Simulation summary

| compound | space group | system | method | remark | relative energy vs. the R-3c polymorph [meV per atom] |
|---|---|---|---|---|---|
| CO2 | No. 136 | initial space group P42/mnm | MACE-MPA-0 (machine-learned potential) | doubtful: it includes the strain energy of another functional's geometry | 6.97 |